Calculated properties

Crystal  Space group  Case  Functional  Average volume per atom [Å^3/atom]
ordered In0.75Ga0.125Al0.125N  P3m1  (0001) biaxial strain, ε = -1.2%  DFT (PBEsol)  14.0